{"formula": "β-CuSe", "xc": "r2SCAN", "electrons per atom (filled shells, Cu 3d)": 9.7, "band centre from the Fermi level (filled shells, Cu 3d) [eV]": -2.28, "electrons per atom (filled shells, Se 4p)": 4.6, "band centre from the Fermi level (filled shells, Se 4p) [eV]": -3.82}
{"formula": "CaY2Te3", "sg": "P-3m1", "xc": "r²SCAN+rVV10", "plasma frequency [eV]": 3.11, "rms Fermi velocity [×10⁵ m/s]": 5.19, "resistivity times mean free path [×10⁻¹⁶ Ω m²]": 30.0, "lowest plasma frequency [eV]": 1.49, "highest plasma frequency [eV]": 3.67, "resistivity times mean free path along best axis [×10⁻¹⁶ Ω m²]": 22.1}
{"formula": "IrY4Te2Se", "sg": "P2/m", "xc": "r²SCAN+rVV10", "formation energy [eV/atom]": -1.54}
{"formula": "CoBr3", "sg": "C2/m", "xc": "r²SCAN+U+rVV10", "mean Bader basin volume (Co) [Å³]": 10.6, "mean Bader basin volume (Br) [Å³]": 30.5}
{"formula": "Au3Nb2Ta4C3", "sg": "C2/c", "xc": "r2SCAN", "formation energy [eV/atom]": -0.49}
{"formula": "Ag3Au2Zn2", "sg": "Immm", "xc": "r2SCAN", "remark": "metallic, and in good metals electrons carry most of the heat", "bulk over shear modulus": 4.22, "longitudinal sound speed [km/s]": 3.49, "transverse sound speed [km/s]": 1.48, "mean sound speed [km/s]": 1.67, "Debye temperature [K]": 195, "minimum lattice thermal conductivity [W/(m K)]": 0.55}
{"formula": "SrBa3Sb2O9", "sg": "P-1", "xc": "r2SCAN", "bulk over shear modulus": 2.99, "longitudinal sound speed [km/s]": 4.77, "transverse sound speed [km/s]": 2.29, "mean sound speed [km/s]": 2.58, "Debye temperature [K]": 302, "minimum lattice thermal conductivity [W/(m K)]": 0.81}
{"formula": "CoSb2", "sg": "Pnnm", "xc": "r2SCAN", "reflectance (450 nm) [%]": 55, "reflectance (550 nm) [%]": 55, "reflectance (633 nm) [%]": 52, "reflectance (650 nm) [%]": 51}
{"formula": "InIBr", "sg": "C2", "xc": "r²SCAN+rVV10 shifted to the HSE06 gap", "refractive index at long wavelengths": 2.12, "electronic permittivity": 4.51, "refractive index at 589 nm": 2.25, "birefringence at long wavelengths": 0.034, "birefringence at 589 nm": 0.035, "Abbe number": 11}
{"formula": "Cs5AsS4Br2", "sg": "Amm2", "xc": "r²SCAN+rVV10", "electron mass (along b) [m_e]": 1.1, "electron mass (along c) [m_e]": 1.1}
{"formula": "NiRh2Si", "sg": "Fm-3m", "xc": "r2SCAN", "interband ε2 (3 eV)": 15, "interband ε2 (5 eV)": 6.4}
{"formula": "C14H6Cl2F4N6", "sg": "P2_1/c", "xc": "r²SCAN+rVV10 shifted to the HSE06 gap", "calculated onset above band gap [eV]": 0.00, "onset of direct absorption at 10 per μm [eV]": 2.67, "direct absorption at 589 nm [per μm]": 0.00, "efficiency of an ideal solar cell 0.5 μm thick by direct absorption [%]": 9.5}